crystal & space group & method & theoretical band gap [eV] \\
\hline
CaZnO2 & #62 & HSE06 & 3.72 \\
Pt3Zn & #166 & r2SCAN & 0.00 \\
Cs2BeSiH6 & #156 & G0W0 with spin-orbit coupling & 5.58 \\
Rb3BaSrTaO6 & #5 & HSE06 & 4.42 \\